[DFT (PBEsol)] cubic Rb₂NaNF₆ (Fm3̄m, #225), lattice fixed to that of Cs₂NaNF₆ (remark: doubtful): hole mass (harmonic mean over directions) = 7.051 m_e
[rVV10] orthorhombic TaCoTe₅ (Cmcm, #63): volume = 27.2 Å³/atom